BeSiSb₂ (space group No. 122); DFT-r2SCAN; unit cell dimension a: 5.824 Å; unit-cell edge length c: 11.64 Å; volumetric mass density: 4.719 g cm⁻³; mean NN distance: 2.488 Å; minimum distance between any two atoms: 2.452 Å
Pd7Au2 (space group P-31m), neutral Pd-on-Au antisite, 27-atom cell, Au-rich; DFT-PBEsol; ΔE_f: 0.1 eV
ZrSc₃O₆ (space group No. 11), neutral vacancy on the Sc sublattice (site 1 of 3), 40-atom supercell, referenced to the pure elements; r2SCAN+rVV10; ΔE_f: 3.8 eV
β1-AlCu₃ (space group No. 225), Mo substitutional on Al, 1/8 substitution; MS-PBEl; average DOS within approximately ±0.4 eV of the Fermi level: 0.371 states/eV per atom; spin polarization ratio near the Fermi energy: -5.50 %; cell spin magnetic moment: 2.28 μ_B; largest atomic spin magnetic moment: 1.344 μ_B